the Σ37 (610)[001] symmetric tilt grain boundary in fcc Cu was studied in r2SCAN, where its shortest Cu-Cu distance equals 2.31 Å.